{"compound": "ordered BaNCSI₀.₅Cl₀.₅", "space_group": "#6", "method": "PBEsol", "ΔE_mix vs. P21/m BaNCSCl and P21/m BaNCSI [meV atom⁻¹]": 20.11}